According to LDA, an isolated sheet of WPI (isotropic in-plane strain of +1.5%) has an energy relative to the unstrained cell of 5.191 meV/atom and a mean in-plane stress, positive in tension of 1.637 N/m.

At the PET-MAD-S 1.6+D3(BJ) (machine-learned potential) level, trigonal Ga₂AlN₃ [P3m1] (+2.4% [112̄0] uniaxial strain, lateral dimensions fixed) shows an energy relative to the unstrained cell of 6.968 meV/atom and a uniaxial stress, positive in tension of 8.339 GPa.

According to SevenNet-0 (machine-learned potential), tetragonal YSi₂TaO₈ [I4̄m2] ([001]–[110] shear strain: +4.5%) has an energy relative to the unstrained cell of 5.371 meV/atom and a shear stress of 3.378 GPa.

At the CHGNet 0.3.0 (machine-learned potential) level, rhombohedral Hf₃Si₃N₈ [R3] (+1.5% [11̄00] uniaxial strain, lateral dimensions fixed) shows an energy relative to the unstrained cell of 2.269 meV/atom and a uniaxial stress, positive in tension of 3.834 GPa.

At the vdW-DF-C09 level, tetragonal K₂TaNbO₆ [P4mm] (+2% biaxial (001) strain at constant perpendicular cell length) shows an energy relative to the unstrained cell of 15.00 meV/atom and a mean in-plane stress, positive in tension of 8.949 GPa.

At the MACE-MPA-0 (machine-learned potential) level, monoclinic TiSi₂O₆ [C2] (+1% biaxial (100) strain at constant perpendicular cell length) shows an energy relative to the unstrained cell of 0.747 meV/atom and a mean in-plane stress, positive in tension of 0.763 GPa.

At the PET-OMat-S+D3(BJ) (machine-learned potential) level, vacancy-ordered double perovskite cesium hexachlorotitanate ([110]–[001] shear strain: +0.75%) shows an energy relative to the unstrained cell of 0.036 meV/atom and a shear stress of 0.052 GPa.

At the PBEsol level, rhombohedral MgScAlO₄ [R3m] (+1.5% biaxial (0001) strain at constant perpendicular cell length) shows an energy relative to the unstrained cell of 5.866 meV/atom and a mean in-plane stress, positive in tension of 5.581 GPa.

At the MACE-MPA-0 (machine-learned potential) level, orthorhombic Ti₂Mo₂CN₃ [Imm2] ([001]–[100] shear strain: +2.25%) shows an energy relative to the unstrained cell of 2.141 meV/atom and a shear stress of 3.047 GPa.

At the MACE-MPA-0 (machine-learned potential) level, tetragonal K₂NaMnF₆ [I4/mmm] (biaxial ε∥ = -1.2%, (001) plane) shows an energy relative to the unstrained cell of 1.229 meV/atom and a mean in-plane stress, positive in tension of -1.093 GPa.

According to MS2, tetragonal perovskite PTO (biaxial ε∥ = +1.2%, (100) plane) (remark: doubtful: it includes the strain energy of another functional's geometry) has an energy relative to the unstrained cell of 0.864 meV/atom.

According to GFN1-xTB (tight binding), trigonal PtS₂ (platinum disulfide) [P3̄m1] (biaxial ε∥ = +1%, (0001) plane) has an energy relative to the unstrained cell of 0.468 meV/atom and a mean in-plane stress, positive in tension of 0.458 GPa.

According to PET-MAD-S 1.6+D3(BJ) (machine-learned potential), monoclinic ordered Mg₀.₃₇₅Zn₀.₆₂₅O [Cm] (biaxial ε∥ = -0.75%, (100) plane) has an energy relative to the unstrained cell of 0.850 meV/atom and a mean in-plane stress, positive in tension of -1.585 GPa.

At the PET-OMAD-S (machine-learned potential) level, Pt2Pb7Sn [Cm] (-1% biaxial strain in the (001) plane) shows an energy relative to the unstrained cell of 1.212 meV/atom and a mean in-plane stress, positive in tension of -0.751 GPa.

According to GFN1-xTB (tight binding), InBi3Te3 [R3m] (+3% biaxial strain in the (0001) plane) has an energy relative to the unstrained cell of 7.229 meV/atom and a mean in-plane stress, positive in tension of 1.403 GPa.

According to PET-OMat-S+D3(BJ) (machine-learned potential), trigonal K₂PtC₂ [P3̄m1] (+2% biaxial (0001) strain at constant perpendicular cell length) has an energy relative to the unstrained cell of 3.661 meV/atom and a mean in-plane stress, positive in tension of 1.188 GPa.